DFT results

r2SCAN+rVV10 predicts that ordered Cs₀.₄Rb₀.₆Cl in C2/m has a computed electronic band gap of 5.09 eV. r2SCAN predicts that Ta₂WMn in Fm3̄m has a real part of the dielectric constant at a wavelength of 633 nm of 8.8 and an optical dielectric constant (imaginary part, 633 nm) of 23.